Computed values

| compound | space group | case | functional | remark | defect formation enthalpy with the Fermi energy at midgap [eV] |
|---|---|---|---|---|---|
| Ag2BiSbSe4 | Imma | antisite Bi on the Sb sublattice (BiSb), Δμ at the growth limit of lowest defect ΔHf | r2SCAN with HSE06 band edges | Its formation energy is below zero at every Fermi level, so either the crystal takes up this defect in bulk, or a competing phase that would limit it isn't listed | -0.13 |